DFT results

* Ga7Al3 (C2/m): DFT (LDA) density of states within about 0.2 eV of the Fermi energy 0.366 states/eV per atom
* Hf3ZrS7Se (P3m1), Te on the S site (Te_S) (site 1 of 7), sublattice concentration 1/28: DD-RSH-CAM calculated largest energy gap near the Fermi level 1.300 eV, calculated occupied-unoccupied gap 1.300 eV
* In3GaAsSb3 (R3m), Si substituting for In (next to 3 As and 1 Sb), 1 in 12: DFT-PBEsol ΔE_sub 1.18 eV
* vacancy-ordered double perovskite K2TiCl6, (1 1 1) surface plane, 11.2 Å thick layer: DFT (r2SCAN) surface energy 0.08 J/m²